Computed values

Formula & Symmetry & System & Method & Broken-bond count per kink (kinked minus straight step, neighbour cut-off 3.09 Å) \\
\hline
RuAl & #221 & kink in the [1-11]-oriented step on the (110) surface, unreconstructed, obtained from the kinked (6 5 -2) surface (d_kink = 8.6 Å, L_terrace = 8.0 Å), the kink variant short of 0.5 Al atoms compared with bulk and terrace stoichiometry & PBEsol & 1.33 \\